Simulation summary

SiCl<sub>4</sub> adsorption on chlorinated monoclinic HfO<sub>2</sub>(-111) bearing 2.3 μ1-Cl and 6.9 μ2-Cl per nm², coverage 0.76 per nm², intact; ωB97M-V//r²SCAN+rVV10 (remark: not checked against measurements); adsorption energy (negative if bound): -0.43 eV
NH<sub>3</sub> adsorbed on Cl-terminated Si(100)-(2×1) with one Cl per dimer atom, coverage 0.85 per nm², intact; r²SCAN+rVV10 (remark: not checked against measurements); adsorption energy (negative if bound): -0.25 eV
adsorbed SiF<sub>4</sub> on a fluorinated α-Al<sub>2</sub>O<sub>3</sub> (0001) surface carrying 15.3 bridging F atoms per nm², coverage 0.73 per nm², intact; rev-vdW-DF2//r²SCAN+rVV10 (remark: not checked against measurements); adsorption energy (negative if bound): -0.18 eV
SiHMe3 adsorbed on Ge(100)-(2×1), with one Cl on each dimer atom, coverage 0.78 per nm², intact; r²SCAN+rVV10 (remark: not checked against measurements); adsorption energy (negative if bound): -0.27 eV
NH3 adsorbed on Ir(111) precovered with 1.9 (MeCp) per nm², 1.61 nm² cell; RPBE//rev-vdW-DF2 (remark: the same calculation in rev-vdW-DF2 missed its lab check on clean surfaces); adsorption energy (negative if bound): -0.18 eV
COS adsorbed on the α-cristobalite SiO<sub>2</sub> (101) surface (4.9 single silanols nm⁻²), coverage 0.61 per nm², intact; RPBE-D3//r²SCAN+rVV10 (remark: the same calculation in r2SCAN+rVV10 missed its lab check); adsorption energy (negative if bound): -0.26 eV
SiHMe3 adsorbed on TiN(111), with a full layer of NH in the places of the next N, coverage 1.08 per nm², intact; vdW-DF2 (remark: not checked against measurements; an idealized termination); adsorption energy (negative if bound): -0.41 eV
NH<sub>3</sub> adsorbate on Rh(111) precovered with acetylacetonate (acac) at an areal density of 1.9 nm⁻², 1.57 nm² cell, acac: acetylacetonate; rev-vdW-DF2 (remark: this method missed its lab check on clean surfaces); adsorption energy (negative if bound): -1.27 eV
BHCl<sub>2</sub>/Ru(0001); r²SCAN+rVV10//rev-vdW-DF2 (remark: the same calculation in rev-vdW-DF2 missed its lab check); adsorption energy (negative if bound): -2.53 eV; formation energy (against HCl(g), BH3(g) and H2(g)): -4.31 eV
molecularly adsorbed H(acac) on Mo(321), Hacac: acetylacetone (enol); RPBE//rev-vdW-DF2 (remark: the same calculation in rev-vdW-DF2 missed its lab check); adsorption energy (negative if bound): -1.40 eV; formation energy (against CH4(g), H2O(g) and H2(g)): 4.71 eV
Br<sub>2</sub> adsorbate on dimerized Si<sub>0.5</sub>Ge<sub>0.5</sub>(100), 2×1 reconstruction, every dimer atom carrying exactly one H, coverage 0.82 per nm², intact; r²SCAN+rVV10 (remark: not checked against measurements; one random arrangement of the alloy; at best metastable, as a reacted form is lower in r2SCAN+rVV10); adsorption energy (negative if bound): -0.42 eV
AlCpCl2 adsorbed on Al/Sc-terminated Al3Sc(111); r²SCAN+rVV10//rev-vdW-DF2 (remark: the same calculation in rev-vdW-DF2 missed its lab check; some starts fell apart, so it may be short-lived); adsorption energy (negative if bound): -1.86 eV; formation energy (against Al(s), CH4(g), HCl(g) and H2(g)): 2.35 eV
hydroxylated rutile SnO<sub>2</sub>(110) with 4.7 terminal OH and 4.7 bridging OH per nm², with H<sub>2</sub>S adsorbed, coverage 0.78 per nm², intact; RPBE-D3//r²SCAN+rVV10 (remark: not checked against measurements; depends on the slab's thickness); adsorption energy (negative if bound): -0.35 eV
SiH4 adsorbed on bare monoclinic ZrO2(001), coverage 0.93 per nm², intact; rev-vdW-DF2//r²SCAN+rVV10 (remark: not checked against measurements; the surface is metastable, as it has a lower form; at best metastable, as a reacted form is lower in r2SCAN+rVV10; a bond of the surface opens); adsorption energy (negative if bound): -1.20 eV
GaCl<sub>3</sub> adsorbed on OH-terminated amorphous InGaZnO<sub>4</sub> (6.9 OH nm⁻²), coverage 0.86 per nm², intact; ωB97M-V//r²SCAN+rVV10 (remark: not checked against measurements; one small patch, and a learned potential made the glass; counts from the monomer, though the vapour can be largely dimers; the surface is metastable, as it has a lower form; at best metastable, as a reacted form is lower in r2SCAN+rVV10); adsorption energy (negative if bound): -2.18 eV
tBuCOOH adsorbed on amorphous Si3N4 with 4.3 NH2 and 4.3 NH per nm², coverage 0.86 per nm², intact; ωB97M-V//r²SCAN+rVV10 (remark: not checked against measurements; one small patch, and a learned potential made the glass; the surface is metastable, as it has a lower form); adsorption energy (negative if bound): -1.03 eV
Mo(CO)₆ on an unpassivated rutile TiO₂(110) surface, molecular adsorption, coverage 0.87 nm⁻²; HSE06-D3//r²SCAN+rVV10 (remark: not checked against measurements; depends on the slab's thickness); adsorption energy (negative if bound): -1.06 eV
SiH(CH<sub>3</sub>)<sub>3</sub>/Cu(111); r²SCAN+rVV10//rev-vdW-DF2 (remark: the same calculation in rev-vdW-DF2 missed its lab check); adsorption energy (negative if bound): -0.70 eV; formation energy (against CH4(g), SiH4(g) and H2(g)): 0.04 eV
Ni(CO)4 adsorbed on Al/Ni-terminated NiAl(110) precovered with 3.2 CH3 per nm², 0.94 nm² cell; rev-vdW-DF2 (remark: this method missed its lab check on clean surfaces; it may split as it lands); adsorption energy (negative if bound): -1.85 eV
HNMe2 adsorbed on fluorinated bixbyite In2O3(111), with 3.4 bridging F per nm², coverage 0.56 per nm², intact; RPBE-D3//r²SCAN+rVV10 (remark: not checked against measurements); adsorption energy (negative if bound): -1.31 eV
iPrOH adsorbed on bare cubic TaN(100), distorted, coverage 0.65 per nm², intact; vdW-DF2 (remark: the same calculation in r2SCAN+rVV10 missed its lab check; the thin slab distorts; the surface is metastable, as it has a lower form); adsorption energy (negative if bound): -1.11 eV
SiH<sub>2</sub>I<sub>2</sub>_ad on the mixed Ni–Si termination of NiSi(111) already covered by Si adatoms at an areal density of 2.6 nm⁻², 1.16 nm² cell; optB88-vdW//rev-vdW-DF2 (remark: the same calculation in rev-vdW-DF2 missed its lab check on clean surfaces); adsorption energy (negative if bound): -0.72 eV